Calculated properties

DFT-PBEsol predicts that MgRh$_2$Al in No. 123 has a C13 of 102.3 GPa, a C33 of 246.9 GPa, a C44 of 101.5 GPa, a ν (Hill average) of 0.255, a polycrystalline longitudinal sound velocity of 6.094 km/s and a transverse elastic wave velocity in the polycrystal of 3.494 km/s.
MACE-MPA-0 (machine-learned potential) gives a gold atom occupying a copper lattice site (AuCu) in La$_3$Cu$_2$Zn$_7$ in No. 12 (1 out of 6) a substitution energy E$_{sub}$ of -0.65 eV.